Compound; Space group; Functional; Remark; ΔH_mix relative to InSe (Fm-3m) and GaSe (Fm-3m) [meV/atom]
tetragonal ordered In₀.₅Ga₀.₅Se; P4/mmm, tetragonal; AM05; doubtful: it includes the strain energy of another functional's geometry; 18.46